Formula; Symmetry; System; Functional; Calculated band gap [eV]
ordered GaP0.5As0.25Sb0.25; Cm; -; PBE+D3; 0.00
AlH3S3; P212121; -; LDA; 2.58
ordered W0.5Mo0.5Se0.5Te1.5; P3m1; -; HSE06; 1.08
CGe2O6; C2; on the lattice of Si2CO6; HSEsol; 5.92